compound	symmetry	system	functional	average voltage vs. Li down to 0.05 V [V]	gravimetric Li capacity (0.05 V lower cut-off) [mAh/g]	volume expansion on discharge to 0.05 V vs. Li metal [%]
VS (vanadium(II) sulfide)	#63	-	r2SCAN+D4	0.93	646	89
LiNbO3-type ScFeO₃	-	-	r2SCAN+rVV10	1.69	540	41
MgLi₂F₄	#91	metal: Li, role: anode	DFT (r2SCAN)	0.51	587	35
MoLi₃Cl₆	#8	metal: Li, role: anode	r2SCAN+D4	2.56	244	6
Pa₂MnO₆	#71	-	r2SCAN+rVV10	0.39	525	81